r²SCAN-D4//ωB97X-D3(BJ) run on gas-phase dissociative ionization e⁻ + ZnCl2(NCMe) → ZnCl2⁺ + MeCN + 2 e⁻, NCMe: acetonitrile (remark: not checked against measurements) finished: E_th (thermochemical, 0 K) = 11.90 eV
ωB97M-V//ωB97X-D3(BJ) run on the gas-phase dissociative ionization e⁻ + Ni(CO)2(PF3) → Ni(CO)2⁺ + PF3 + 2 e⁻ (remark: not checked against measurements; far from the other functionals; the double hybrid and the other functionals disagree) finished: E_th (thermochemical, 0 K) = 8.46 eV
r²SCAN+rVV10 run on GeH4 adsorbed on bare TiN(100), coverage 0.86 per nm², intact (remark: the program warned about an electronic state) finished: shortest H(adsorbate)-Ti(surface) bond length = 2.34 Å, largest change in Ge-H bond length on adsorption = 0.017 Å
HSE06 on r²SCAN geometries run on 3C-SiC:In (F-43m, [In] = 1.5×10²¹ cm⁻³, 3.12% of C sites), periodically repeated neutral dopants, lattice constants fixed at the undoped r2SCAN values, no SOC (remark: not checked against measurements) finished: calculated energy gap of the pure host crystal = 2.223 eV, calculated dopant-induced band-gap change ΔE_g between host-derived band edges = 0.325 eV
HSE06 on r²SCAN geometries run on amorphous InGaZnO4 (cooled at 270 K/ps), Zn atom (bonded to 4 O; 2.81 Å from the defect) at an O vacancy holding one H (charge +1; as H on metal; the missing O was bonded to 2 In and 2 Zn; nearest metals In at 1.9 Å, In at 2.4 Å, Zn at 2.8 Å, Zn at 2.8 Å and Zn at 3.0 Å) (remark: such values missed their lab check; a learned potential made the glass) finished: C_Q (e²qQ/h) of ⁶⁷Zn = 19.2 MHz
r²SCAN+rVV10//rev-vdW-DF2 run on cleavage of adsorbed CH2CHC into adsorbed CHCHC and one H adatom on the Si-terminated (021) face of TiSi2 in the C49 structure (lattice constants ordered a < c < b) (remark: not checked against measurements) finished: ΔE_rxn (species adsorbed separately) = -0.30 eV
RPBE run on Σ5 (310)[001] STGB in fcc Al (remark: not checked against measurements) finished: ideal work of separation = 1.41 J m⁻²
transition-state theory on optB88-vdW//r²SCAN+rVV10 run on pristine Cu(111), reaction Hf(NEtMe)4 → C12H31HfN4* + H* (by C-H scission; Hf(NEtMe)4 = tetrakis(ethylmethylamido)hafnium) at a full inhibitor layer of acetic acid (bound by AcOH → C2H3O2* + ½ H2; 6.7 per nm²), less one molecule per cell,, lateral cell area 1.48 nm², under 10 Pa of gas (remark: not checked against measurements; a product has no bond to the surface, and might desorb; an unconfirmed saddle; assumes that the H is carried off; the inhibitors move aside, over an unknown barrier; with estimated vibrations) finished: log10 of net reaction events per site per second at 150 °C, disregarding competing reactions = -9.5, log10 of net reaction events per site per second at 250 °C, disregarding competing reactions = -8.5, log10 of net reaction events per site per second at 350 °C, disregarding competing reactions = -7.8